Calculated properties

crystal & symmetry & system & functional & remark & result \\
\hline
H-passivated Ge(100)-2×1 surface made up of H–Ge–Ge–H dimers & - & band of the C-H stretch of CH2 bonded to C and N (the higher in wavenumber of 2 such; one mode per cell) at the reacting site after the step Ge-H* + Hf(NEtMe)4 → Ge-Hf(NEtMe)3* + HNEtMe, 1.3 nm² cell & r²SCAN+rVV10 & not checked against measurements; the product may have lower forms & infrared intensity per cell for polarization perpendicular to the surface 0.0 km/mol \\
near-interfacial O_i defect in the SiO$_2$-on-4H-SiC(11$\bar{2}$0) structure & - & 7.4 Å into the 4H-SiC from interface 2, bonded to 1 C + 2 Si at charge +2, bonded to 4 Si at charge -2 & HSE & one site in one model; this method missed its lab check & one third of the trace of the 29Si hyperfine tensor A, atom with the most spin, charge state -1 -71.6 MHz \\
amorphous In-Ga-Zn oxide (In:Ga:Zn = 10:1:1) & - & O atom (bonded to 4 In at 2.11 to 2.17 Å), defect-free, quenched sample 7 & r²SCAN & such values missed their lab check; a learned potential made the glass & ¹⁷O quadrupole coupling C_Q (eQV_zz/h) -1.19 MHz; electric field gradient asymmetry parameter 0.86 \\
reaction Cu(hfac)(cod)* → Cu(CF3C(O)CC(CF3)O)(cod)* + H* on Al/Cu-terminated θ-CuAl2(101) & - & cod: 1,5-cyclooctadiene, hfac: hexafluoroacetylacetonate & rev-vdW-DF2 & this method puts whole depositions too far uphill & Δ$_r$E for separately adsorbed species 0.75 eV \\
amorphous Ga-Zn oxide (Ga:Zn = 1:5) & - & Ga atom (bonded to 4 O at 1.83 to 1.89 Å), defect-free, quenched sample 4 & r²SCAN & such values missed their lab check; a learned potential made the glass & ⁷¹Ga QCC (C_Q) 15.1 MHz; electric field gradient asymmetry parameter 0.74 \\
tetragonal strontium titanium trioxide & - & $\mathrm{Re_{Ti}}$ defect, net spin 0 μB at charge +3 and 1 μB at charge +2 & HSE & depends on the cell's size; may include a distortion of the host itself & mass-weighted atomic displacement between the relaxed +3 and +2 charge states 1.72 amu^½ Å; maximum ionic displacement between the +3 and +2 charge states 0.09 Å \\
Si(110), with one H on each top Si atom & - & etch step (*Si)(*SiH)2SiF + HF(g) + NH3(g) → (*SiH)2SiF2 + *SiH + NH3(g) (HF breaking the Si-Si back bond, with NH3 as the proton's relay), 1.25 nm² cell & rev-vdW-DF2//r²SCAN+rVV10 & not checked against measurements & coadsorption energy E$_{coads}$ of both reactant molecules (negative = bound) -0.96 eV; reaction energy from separated reactants to separated products -0.89 eV; relative energy of the adsorbed product state (separated reactants = 0) -1.09 eV; desorption energy E$_{des}$ of the volatile product 0.20 eV \\
HfN (hafnium(III) nitride) & Fm$\bar{3}$m & one Ar atom captured by the Hf monovacancy, Ar next to 6 N and 12 Hf, including the vacancy's formation, Ar taken from Ar gas, removed Hf referred to the pure element & r²SCAN & not checked against measurements & E$_{sol}$ (no ZPE) 7.10 eV; heat of solution with zero-point correction 7.16 eV \\
Si$_{0.5}$Ge$_{0.5}$(100)-2×1 with one H saturating the dangling bond of each dimer atom & - & etch step (*Ge)(*Si)(*SiH)GeH + H2O(g) → (*Ge)(*SiH)GeH(OH) + *SiH (H2O breaking the Ge-Si back bond), at the Ge that starts bonded to H at 1.54, Si at 2.40, Si at 2.46 and Ge at 2.44 Å, whose 2.40 Å bond breaks, 1.22 nm² cell & r²SCAN+rVV10 & its k-points omit Γ, so the gap may be too wide; one random arrangement of the alloy & E$_{HOMO}$ (slab, before reaction, vs. vacuum) -5.06 eV; pre-reaction lowest unoccupied energy level of the slab with respect to vacuum -3.38 eV \\
single Pb atom adsorbed on TiN(111) with a monolayer of NH in the positions the next N layer would occupy & - & - & r²SCAN+rVV10 & this method missed its lab check on metal adatoms; an idealized termination & adsorption energy relative to the free atom (negative = bound) -1.692 eV \\
anatase TiO$_2$ (I41/amd) containing 4.6×10²⁰ cm⁻³ substitutional Cl on O sites (0.781% site fraction) & - & periodic array of neutral dopants, at the undoped r2SCAN lattice, site symmetry m, no spin-orbit coupling & TASK on r²SCAN geometries & the same calculation in HSE06 missed its lab check; another form is close in energy, and other methods may prefer it & height of the Fermi level above the valence band top 3.243 eV; electron optical effective mass 0.841 m₀; bare plasma frequency ω$_p$ 0.866 eV \\
(V_N + Cl) near the interface of Al$_{0.25}$Ga$_{0.75}$N(0001) with overlying Al$_2$O$_3$ & - & 1.5 Å into the Al0.25Ga0.75N from interface 1, the Ga face, (0001), of Al0.25Ga0.75N against Al2O3 & HISS & one site in one model; not checked against measurements & dissociation energy for release of a free Cl atom, defect charge q = 0 in both initial and final states 1.28 eV; E$_b$ vs. free Cl atom (E$_F$ = E$_c$ of Al$_{0.25}$Ga$_{0.75}$N, > 0 if bound) 0.57 eV \\